DFT results

- Ca2MgTe3 (Cc): LDA calculated electronic band gap 2.57 eV
- Lu₂AlSn₃O₆ (C2/m), in the unit cell of Lu₂ScSn₃O₆: PBEsol calculated electronic band gap 0.00 eV
- ordered In₀.₇₅Ga₀.₂₅Te₀.₂₅S₀.₇₅ (Pm), (001) in-plane biaxial strain of +1.5%, no out-of-plane cell relaxation: LDA (remark: doubtful: it relaxed to a cell whose proportions differ from the given one's by over 8%) calculated electronic band gap 0.73 eV
- Cu₂GaBTe₄ (I4̄), uniaxial [100] strain of -1%: HSE06 calculated electronic band gap 1.54 eV
- ordered Sn₀.₂Ge₀.₇Si₀.₁ (P1): HSE03 calculated electronic band gap 0.45 eV
- ordered TlOCl₀.₅I₀.₅ (Pmm2): HSE06+D3(BJ) calculated electronic band gap 0.69 eV
- Lu₂ZrInO (P4/mmm): HSEsol+SOC calculated electronic band gap 0.00 eV
- K₃Sc₃SeS₂Te₃ (Cm): HSE06 calculated electronic band gap 1.61 eV
- HfAuCu (P4/nmm), in the unit cell of HfPdCu: PBEsol calculated electronic band gap 0.00 eV
- ordered Mg₀.₇₅Zn₀.₂₅Se (R3̄m): RS-DDH calculated electronic band gap 1.82 eV
- Ca3STe2 (P-3m1), on the lattice of Sr3STe2: M08-HX calculated electronic band gap 4.73 eV
- CsGeSbBr₆ (P312): PBEsol calculated electronic band gap 2.60 eV